Calculated properties

crystal; space group; case; theory; remark; result
FeMoO4 (iron(II) molybdate); Cmcm; -; PBEsol; -; "density of states within about 0.4 eV of the Fermi energy 0.447 states/eV per atom; near-E_F spin polarization -99.90 %; largest local spin magnetic moment μ_spin 3.310 μB"
Hf3ZrSe3Te5; P3m1; at 4 GPa; vdW-DF-cx; -; density of states within about 0.4 eV of the Fermi energy 0.264 states/eV per atom
Mn3IrRhSe8; Cm; 4 GPa; HSE06; "not the ground state; doubtful: this method may have relaxed the cell to another structure than the given one"; "density of states within about 0.4 eV of the Fermi energy 0.177 states/eV per atom; near-E_F spin polarization 87.04 %; largest local spin magnetic moment μ_spin 4.489 μB"
NiAu2; Cmmm; Amm2 ordering; SCAN; doubtful; density of states within about 0.4 eV of the Fermi energy 1.038 states/eV per atom
Ti6RhCu; Cmmm; -; PBEsol; -; "density of states within about 0.4 eV of the Fermi energy 1.106 states/eV per atom; energy relative to the I4/mmm ordering 8.823 meV per atom"
Ga2B4N5As; P3m1; lattice parameters set to Ga2B4N5P values; HSE06; -; density of states within about 0.4 eV of the Fermi energy 0.175 states/eV per atom
YRu12B6; R-3m; -; PBEsol; -; density of states within about 0.4 eV of the Fermi energy 0.711 states/eV per atom
MnRh2WO8; Cmmm; -1.2% biaxial strain in the (100) plane; OFR2; -; "density of states within about 0.4 eV of the Fermi energy 0.386 states/eV per atom; near-E_F spin polarization 14.13 %; largest local spin magnetic moment μ_spin 2.725 μB"
Ru4CoPtAl6; P4/mmm; ε_biax = -1% in the (001) plane; r2SCAN; -; "density of states within about 0.4 eV of the Fermi energy 0.538 states/eV per atom; energy difference ΔE with respect to the unstrained lattice 3.144 meV per atom; average in-plane normal stress (+ tensile, − compressive) -3.852 GPa"
LaCu2O4; I41/a; -; GAM; -; "density of states within about 0.4 eV of the Fermi energy 0.402 states/eV per atom; near-E_F spin polarization 10.64 %; largest local spin magnetic moment μ_spin 0.198 μB"
Cr3AgSe8; C2/m; FM spin arrangement; r2SCAN; -; "density of states within about 0.4 eV of the Fermi energy 0.392 states/eV per atom; near-E_F spin polarization 49.77 %; largest local spin magnetic moment μ_spin 3.144 μB"
Ba2Mg4Ni2ZnCd; P4mm; lattice parameters set to Ba2Mg4Au2ZnCd values; r2SCAN; doubtful; density of states within about 0.4 eV of the Fermi energy 0.681 states/eV per atom